First-principles data

A Ge atom (in Cl2Ge; bonded to 2 Cl, and to Ge of the surface) of reacted GeCl4 (split into Cl2Ge (on Ge) and 2 × Cl (on Ge)) on bare Ge(100) p(2×2) surface with tilted dimers (surface coverage 0.78 nm⁻²) was studied in r²SCAN+rVV10 (remark: other products may be lower), where its minimum Ge–Cl bond length equals 2.42 Å, its longest Ge–Cl bond length equals 2.44 Å, its Ge–Ge bond length to the surface equals 2.55 Å and its height above the topmost non-hydrogen atom of the adsorbate-free surface equals 2.0 Å.